We ran DD-RSH-CAM on Er on In's site in InAl7N8 in Cm (an ordered alloy) and found that its distance from the Er atom to its nearest neighbour, N (charge +2) is 2.13 Å, its displacement of the Er atom from the lattice site (charge +2) is 0.12 Å, its distance from the Er atom to its nearest neighbour, N (charge +1) is 2.12 Å, its displacement of the Er atom from the lattice site (charge +1) is 0.13 Å, its distance from the Er atom to its nearest neighbour, N (charge 0) is 2.13 Å and its displacement of the Er atom from the lattice site (charge 0) is 0.04 Å.